Simulation summary

AlB2-type chromium diboride, +0.5% uniaxial strain along [0001]; PBEsol; average transverse strain -0.093 %
rhombohedral VHfCN (R3m), -1.5% uniaxial strain along [1-100]; r2SCAN; average transverse strain 0.348 %
trigonal SnPt2S2Se4 (P3m1), -2.4% uniaxial strain along [1-100]; r2SCAN+D3(BJ); average transverse strain 1.034 %
tetragonal Zr-Hf-Co compound ZrHf4Co (P4/mmm), +2.4% uniaxial strain along [001]; r2SCAN; average transverse strain -0.824 %